Crystal	Space group	Functional	Reflectance (450 nm) [%]	Reflectance (550 nm) [%]	Reflectance (633 nm) [%]	Reflectance (650 nm) [%]
Ti4Ni2Al5	P2/m	r2SCAN	53	56	58	58
La2MgCu4Ga3	No. 115	r2SCAN	51	50	58	60